Formula; Symmetry; Theory; Direction-averaged optical dielectric constant; n∞ (orientational average)
CsNaMg2Sb2; P4mm; DFT-r2SCAN; 6.711; 2.591